gas-phase ligand exchange via proton transfer MoBr4 + HN(CH3)2 → Mo(N(CH3)2)Br3 + HBr by PW6B95-D3(BJ)//ωB97X-D3(BJ) (remark: the same calculation in ωB97M-V missed its lab check on activation energies) -> activation enthalpy at 298 K (from separated reactants, triplet path) 36.1 kJ/mol
gaseous As(NH2)(OtBu)2, name: aminobis(tert-butoxy)arsine by ωB97M-V//ωB97X-D3(BJ) (remark: not checked against measurements; the ion is at best metastable) -> adiabatic electron affinity -0.16 eV, anion vertical detachment energy 1.76 eV
diffusion of the pair of substitutional Ru and a vacancy on Al sites along the coincidence interface of Al3Sc(111) with O-terminated α-quartz SiO2(0001), 3:4 heterointerface supercell, azimuthal angle 30°, misfit strain of 1.7% and 1.7% accommodated in SiO2 by r²SCAN (remark: this method missed its lab check; an idealized interface; a lower structure may exist) -> segregation energy from the same defect in bulk Al3Sc (negative if bound) -2.37 eV
decomposition Mo(PF3)5* → Mo(PF3)4* + PF3* on MoSi2(110) (tetragonal, Mo/Si-terminated) by harmonic transition-state theory on optB88-vdW//rev-vdW-DF2 (remark: the same calculation in rev-vdW-DF2 missed its lab check on barriers; only an estimate, as no saddle converged) -> log10 of the forward rate constant in s⁻¹ (200 °C) 11.0, log10 of the forward rate constant in s⁻¹ (300 °C) 11.2, log10 of the forward rate constant in s⁻¹ (400 °C) 11.4, log10 of the backward rate constant in s⁻¹ (300 °C, per site at unit coverages) -6.5
ruthenium aluminide [Pm-3m, cubic], beryllium diffusion via vacancies, replacing ruthenium, with a ruthenium-site vacancy as its partner by RPBE on r2SCAN geometries (remark: the same calculation in r2SCAN missed its lab check; an upper bound) -> activation energy of diffusion at a fixed vacancy concentration 1.93 eV
amorphous Ga-Zn oxide (Ga:Zn = 1:5), Zn atom (bonded to 4 O at 1.95 to 2.09 Å) (the lower in coupling of 2 such), defect-free, quenched sample 6 by HSE06 on r2SCAN geometries (remark: such values missed their lab check; a learned potential made the glass) -> quadrupole coupling C_Q of ⁶⁷Zn 35.0 MHz
initially bare Pd(111), after adsorbing 3.8 O per nm², removal of one surface atom as Pd(g), 0.79 nm² cell by RPBE//r2SCAN+rVV10 (remark: not checked against measurements; an upper bound; its electronic state is in doubt; r2SCAN+rVV10's magnetism here may be an artefact) -> removal energy (at the easiest site found, with any ligands taken from the surface) 3.91 eV
zinc-blende SiGe [F-43m], vacancy of Si next to interstitial H, an ordered alloy, net spin 1 μB at charge 0 and 2 μB at charge -1 by HISS (remark: the spin is unsure; this method missed its lab check) -> transition level above valence band (0/-1) 0.60 eV, transition level below conduction band (0/-1) 0.76 eV
NH2O⁻ attack on cluster-modeled low-k organosilicate (Si(OH)2F-CH3) in water with Si-C bond rupture, 3 additional explicit water molecules, 1 M etchant, associative pathway, not the lowest path found by LC-ωPBE-D3(BJ)/SMD//B3LYP-D4 (remark: this method missed its lab check) -> Gibbs energy barrier at 25 °C (largest rise from the reactants or any minimum reached first) 155.1 kJ/mol
zinc-blende indium phosphide, complex of a tin atom occupying an indium lattice site and a beryllium atom occupying an indium lattice site (Sn_{In}–Be_{In}), charge 0, Cs symmetry, local vibrational mode: the 3rd highest of 6 by r²SCAN -> share of the mode's kinetic energy (on the defect's Be) 0.78, share of the mode's kinetic energy (on a P 2.28 Å from the defect's Be) 0.07, share of the mode's kinetic energy (on a P 2.32 Å from the defect's Be) 0.06, share of the mode's kinetic energy (on a P 2.26 Å from the defect's Be, the higher in share of 2 such) 0.03, share of the mode's kinetic energy (on a P 2.26 Å from the defect's Be, the lower in share of 2 such) 0.03, angle of the motion from a ⟨111⟩ direction (for the defect's Be) 14 degrees
gaseous ClOF, name: fluorooxochlorine by binary-encounter-Bethe (BEB) theory on G0W0 levels//ωB97X-D3(BJ) (remark: not checked against measurements) -> total electron-impact ionization cross section at 100 eV 5.74 Å², total electron-impact ionization cross section at 200 eV 5.00 Å², total electron-impact ionization cross section at 500 eV 3.16 Å², total electron-impact ionization cross section at 1000 eV 1.97 Å²
HfO2(-111) (monoclinic, clean surface), F atom (in C2F3O2; bonded to C; one of 3 alike) of reacted CF3COOH (split into C2F3O2 (on Hf) and H (on O)), adsorbed at an areal density of 0.76/nm² by PBEsol ΔSCF on r2SCAN+rVV10 geometries (remark: not checked against measurements; other products may be lower) -> core-level F 1s binding-energy shift (relative to F bonded to C in gaseous CF3COOH) -1.38 eV
4H-silicon carbide [P63mc, hexagonal], complex of a vanadium atom occupying a silicon lattice site and a silicon antisite on the carbon site, 4H polytype, charge 0, spin 1/2, on the quasi-cubic site of C and the quasi-cubic site of Si, about C1 symmetry, nucleus: Si with 4 C at 1.86 to 1.94 Å, 2.67 Å from the atom with the most spin by DD-PBE0 on HSE06 geometries (remark: the isotropic part lacks core polarization) -> isotropic ²⁹Si hyperfine coupling a -22.0 MHz, axial ²⁹Si hyperfine coupling b (A∥ = a + 2b) -0.87 MHz
Si(100)-(2×1), with one Cl on each dimer atom, etch step Cl(g) → Cl (on its neighbour Si), with the surface's C-Si (the named bond) parted (the first reaction of Cl• near the C-Si dimer bond of (*Si)2(*SiCl)CCl; C in place of the reacting Si atom), 1.18 nm² cell by rev-vdW-DF2//r2SCAN+rVV10 (remark: r2SCAN+rVV10 missed its lab check on barriers; another bond may react more easily; semilocal DFT tends to lower or remove radicals' barriers; the etchant has already bound at the start; the saddle may be that of another motion; without the halogen atom's spin-orbit coupling) -> transition-state energy (relative to the separated reactants) -0.41 eV
a-InGaO (In:Ga = 1:2), O atom (bonded to 3 In; 1.45 Å from the defect) at interstitial H (charge -1; as a hydroxyl; nearest metals In at 2.5 Å, In at 2.5 Å, Ga at 2.5 Å, Ga at 2.6 Å and In at 2.6 Å) by LAK on r2SCAN geometries (remark: such values missed their lab check; a learned potential made the glass; metals trap two of the electrons, and in HSE06 such forms are almost never as stable as charge +1) -> quadrupole coupling C_Q of ¹⁷O 3.53 MHz
interstitial Si near the interface of HfO2/SiO2 on Si(001), 2.2 Å into the amorphous SiO2 from interface 2, the first interface of SiO2 with HfO2, bonded to 4 O at charge +2, bonded to 2 O at charge 0 by HSE (remark: one site in one model; shallow levels aren't counted; includes a wider rearrangement of the stack; the defect moves or rebonds away from this site; its depth differs with its charge) -> stable charge with the Fermi level at the VBM of Si 2 e, stable charge with the Fermi level at the CBM of Si 0.00 e
amorphous oxide with a metal composition of In:Ga:Zn = 1:4:1, Ga atom (bonded to 4 O; 3.26 Å from the defect) at an O vacancy holding one H (charge +1; as H on metal; the missing O was bonded to 1 In, 1 Ga and 2 Zn; nearest metals Zn at 1.9 Å, Zn at 1.9 Å, In at 2.2 Å, Ga at 2.5 Å and Ga at 3.6 Å) by r²SCAN (remark: not checked against measurements; a learned potential made the glass; without the cell's charged background, about 0.2 eV higher per unit of positive charge; with the core hole its sign may differ) -> initial-state Ga 1s binding-energy shift (relative to its element's mean in the defect-free film) 0.14 eV, initial-state Ga 1s binding-energy shift (relative to the same atom without the defect) 0.06 eV
α-Al2O3 [R-3c], Ru on Al's site, charge +1, spin 1, about C1 symmetry, nucleus: O with 3 Al at 1.85 to 2.00 Å and 1 Ru at 1.96 Å, 1.96 Å from the atom with the most spin by r2SCAN on HSE06 geometries (remark: in a test radical the isotropic part was over 25% off the all-electron value) -> isotropic ¹⁷O hyperfine coupling a -6.39 MHz, axial ¹⁷O hyperfine coupling b (A∥ = a + 2b) -6.69 MHz
α-cristobalite SiO2(101) with 4.9 single silanols per nm², N atom (in C2H9N2Si; bonded to 2 C and Si; accepting an H bond from O) of the adsorbed product of the step O-SiH(NMe2)2* + NH3 → O-SiH(NH2)(NMe2)* + HNMe2 (earlier: SiH(NMe2)3 binds at O-H and loses NMe2 as HNMe2), coverage 0.61 per nm² by r2SCAN ΔSCF on r2SCAN+rVV10 geometries (remark: not checked against measurements; the product may have lower forms) -> core-level N 1s binding-energy shift (relative to N bonded to 2 C and Si in gaseous SiH(NMe2)3) 0.63 eV, initial-state part of the N 1s shift (relative to N bonded to 2 C and Si in gaseous SiH(NMe2)3) 1.22 eV, final-state (screening) part of the N 1s shift (relative to N bonded to 2 C and Si in gaseous SiH(NMe2)3) -0.59 eV
lone S ad-atom directly on InAs(110), with no layer in between by transition-state theory on r2SCAN+rVV10 (remark: this method missed its lab check on barriers) -> rate per path of hopping in the second easiest direction (25 °C) 2.7e-08 s⁻¹, rate per path of hopping in the second easiest direction (100 °C) 0.00033 s⁻¹, rate per path of hopping in the second easiest direction (250 °C) 15 s⁻¹, rate per path of hopping in the second easiest direction (400 °C) 5900 s⁻¹
amorphous form of In2O3, In atom (bonded to 5 O; 2.98 Å from the defect) at interstitial H (charge -1; as a hydroxyl; nearest metals In at 2.6 Å, In at 2.7 Å, In at 2.8 Å, In at 2.8 Å and In at 2.9 Å) by r²SCAN (remark: such values missed their lab check, which had only other elements; a learned potential made the glass; metals trap two of the electrons, and in HSE06 such forms are almost never as stable as charge +1; includes a lasting rearrangement of the glass) -> quadrupole coupling C_Q of ¹¹⁵In -145 MHz, field-gradient asymmetry η 0.25
uncovered (111) face of nickel, surface Ni atom (bonded to H and 9 Ni; level with the adsorbate-free surface's top heavy atom; one of 2 alike) beside reacted EtSH (split into C2H5S (on Ni) and H (on Ni)), adsorbed at an areal density of 1.20/nm² by PBEsol ΔSCF on r2SCAN+rVV10 geometries (remark: its lab check passed, but had no case like this; its calibration, in a metal, may not carry over; other products may be lower; about the mean of a spin-split line) -> core-level Ni 2p3/2 binding energy (from the Fermi level, calibrated to one measured line) 851.90 eV
a-GaZnO (Ga:Zn = 1:2), O atom (bonded to 2 Ga and 1 Zn at 1.83 to 2.00 Å) (the higher in coupling of 2 such), quenched sample no. 4, free of defects by r²SCAN (remark: such values missed their lab check; a learned potential made the glass) -> quadrupole coupling C_Q of ¹⁷O 5.39 MHz, field-gradient asymmetry η 0.26
zinc-blende gallium arsenide [F-43m, cubic], complex of an arsenic-site vacancy and a silicon atom occupying an arsenic lattice site (V_{As}–Si_{As}), charge +1, spin 1/2, about Cs symmetry, nucleus: Ga with 1 Si at 2.35 Å and 2 As at 2.42 Å, 4.32 Å from the atom with the most spin by r2SCAN on HSE06 geometries (remark: this charge is never the stable one) -> net spin on the atom (in its Voronoi cell) 0.073 electrons